DFT results

Task: estimate the DFT (PBEsol) result for Pb2TiSnO6 in Amm2 (strained +1.2% in shear between [010] and [001]) (remark: doubtful: the cells may differ in a second way, such as a distortion that only some of them made, so their differences needn't come from the stated change).
Answer: hole mass (harmonic mean over directions) 0.789 m_e, energy relative to the unstrained cell -0.105 meV/atom and shear stress 0.404 GPa

Q: What does mBJ give for KLaHf2O6 in Fm-3m (remark: doubtful)?
A: The hole mass (harmonic mean over directions) is 1.665 m_e.

Task: estimate the DFT (PBEsol) result for Ba2ZrPbO6 in P4/mmm (-3% uniaxial deformation along [001]) (remark: doubtful).
Answer: hole mass (harmonic mean over directions) 0.606 m_e

Q: What does DFT (PBEsol) give for a freestanding sheet of ordered W0.5Mo0.5Te2?
A: The hole mass (harmonic mean over directions) is 0.539 m_e.

Q: What does SCAN give for Mg2PCl in R3m (remark: doubtful)?
A: The hole mass (harmonic mean over directions) is 0.462 m_e.

Q: What does PBE+D3 give for KLaSn2O6 in P4/mmm (+1% uniaxial strain along [001]) (remark: doubtful)?
A: The hole mass (harmonic mean over directions) is 2.698 m_e.

Q: What does DFT (PBE) give for ordered AlP0.75As0.25 in Amm2 (constrained to the Al4P3Sb lattice)?
A: The hole mass (harmonic mean over directions) is 0.285 m_e.

Q: What does PBE+D3(BJ) give for HfSnS4 in P3m1?
A: The hole mass (harmonic mean over directions) is 0.819 m_e.

Task: estimate the GFN1-xTB (tight binding) result for B4N3P in Imm2 (remark: doubtful).
Answer: hole mass (harmonic mean over directions) 0.530 m_e

Q: What does DFT (PBEsol) give for ZrSiO4 in F-43m (remark: doubtful)?
A: The hole mass (harmonic mean over directions) is 2.071 m_e.

Task: estimate the revPBE result for LaYAl2O6 in R32 (+1.2% uniaxial strain along [0001]) (remark: doubtful).
Answer: hole mass (harmonic mean over directions) 1.652 m_e

Task: estimate the DFT (PBEsol) result for Au2O3 in Fdd2 (+2.4% uniaxial strain along [001], other dimensions held).
Answer: hole mass (harmonic mean over directions) 2.134 m_e, energy relative to the unstrained cell 1.468 meV/atom and uniaxial stress, positive in tension 1.930 GPa

Task: estimate the DFT (PBE) result for Sr6SiGeO2 in Imm2 (remark: doubtful: the gap is so narrow that the bands may be inverted).
Answer: hole mass (harmonic mean over directions) 0.087 m_e

Q: What does GLLB-SC give for GaAlS3 in Cc (-1.5% biaxial strain in the (001) plane) (remark: doubtful)?
A: The hole mass (harmonic mean over directions) is 1.081 m_e.

Task: estimate the PBE+rVV10L result for NaNbSeS in P-6m2 (-1.5% uniaxial strain along [0001]).
Answer: hole mass (harmonic mean over directions) 0.643 m_e

Task: estimate the DFT (r2SCAN) result for ordered InGa0.5Al0.5O3 in R3.
Answer: hole mass (harmonic mean over directions) 1.950 m_e